Computed values

Q: What does TM give for an ultrathin sheet of NiCuS₄ (C2/c, monoclinic) (number of layers: 2) (remark: doubtful: the average over energy may be far from the value at the Fermi level itself, and can even change the other way)?
A: The DOS near E_F (about ±0.2 eV) is 0.610 states/eV per atom.

Task: estimate the HSE result for the Si_P defect (site 1 of 2) in Ba₃In₂P₄ (C2/c, monoclinic) (1 in every 16 substituted).
Answer: unit-cell parameter a 14.09 Å, b 10.91 Å, cell length c 7.121 Å, average distance from the dopant site to its 2 nearest neighbors 2.667 Å and volumetric strain based on volume per atom 0.684 %